Computed values

[r2SCAN+SOC] tetragonal YInF6 (P4/mmm, No. 123): volume = 19 Å³ per atom
[PBEsol] rhombohedral ordered Cd0.2Zn0.8S (R3m, No. 160), +4.5% shear, axes [0001] and [1-100]: mean distance to the nearest neighbour = 2.336 Å, shortest distance from Cd to its first shell of neighbours = 2.466 Å, longest distance from Cd to its first shell of neighbours = 2.509 Å
[HSE06@PBE] monoclinic ordered Cd0.5Zn0.5ClBr (Cm, No. 8), +3% equibiaxial strain in (100), other strain components zero: calculated band gap = 4.1 eV
[PET-OMAD-S (machine-learned potential)] Nb3CN (R3m): lowest optical phonon at the zone centre (negative if imaginary) = 82.54 cm⁻¹
[LDA] 4H-ZnS (P63mc): energy relative to the R3m structure = 0.59 meV/atom
[PBEsol] monoclinic ordered Ge0.25Si0.75C (Cm, No. 8), +1.5% shear, axes [001] and [010]: calculated band gap = 2.1 eV
[MS2] ZrGeSi2O8 (C2/m), at 2 GPa: volume = 9 Å³ per atom
[PET-OMat-S (machine-learned potential)] tetragonal Pd2Zn3 (P4/mmm, No. 123): shear modulus (Hill average) = 34.20 GPa, Young's modulus (Hill average) = 93.28 GPa, elastic constant C11 = 159.4 GPa, elastic constant C12 = 82.23 GPa, elastic constant C13 = 107.8 GPa, elastic constant C33 = 118.2 GPa
[MACE-MPA-0 (machine-learned potential)] monoclinic ordered Mg0.5Zn0.5O (Cm, No. 8), Cm ordered phase, 50% dissimilar pairs: volume = 12 Å³ per atom
[LDA] monoclinic ordered AlTa0.5Nb0.5O4 (Cm, No. 8), (001) plane strained biaxially by +1.5%: calculated smallest direct gap = 3.712 eV
[PBEsol] monoclinic B6P5N (Cm, No. 8), +4.5% shear, axes [100] and [010]: hole mass (harmonic mean over directions) = 0.313 m_e, energy relative to the unstrained cell = 12.21 meV/atom, shear stress = 8.276 GPa
[GW (G₀W₀@PBEsol)] Pb4Se3S (Pm-3m): calculated band gap = 0.6 eV
[SevenNet-l3i5 (machine-learned potential)] monoclinic Li3AuH4O4 (Cm, No. 8): lowest optical phonon at the zone centre (negative if imaginary) = 68.01 cm⁻¹
[PBE] orthorhombic Hf3Ti3NiAl2 (Amm2, No. 38): volume = 18 Å³ per atom
[PET-OMat-S (machine-learned potential)] trigonal MnTiP2 (P-3m1, No. 164): energy of formation = -0.8 eV per atom
[MACE-MPA-0+D3(BJ) (machine-learned potential)] orthorhombic ordered Sn0.25Ge0.25Si0.5O2 (Pmmm, No. 47): shear modulus (Hill average) = 137.1 GPa, Young's modulus (Hill average) = 344.4 GPa, Poisson's ratio (Hill average) = 0.256, longitudinal speed of sound in a polycrystal = 8.732 km/s, transverse speed of sound in a polycrystal = 5.000 km/s, elastic Debye temperature = 781.5 K